First-principles data

formula	space group	theory	volume [Å³/atom]
Sc3AgAl	Cmcm	r2SCAN meta-GGA	21
cubic Ru4Tm3Ge13	Pm-3n	r2SCAN meta-GGA	18